First-principles data

1. Ac₂NiO₄ (I4/mmm, tetragonal): r2SCAN+U magnetization M 0.00 μ_B/atom
2. LaCuSe2 (P21/c): r2SCAN+rVV10 E_f -1.55 eV per atom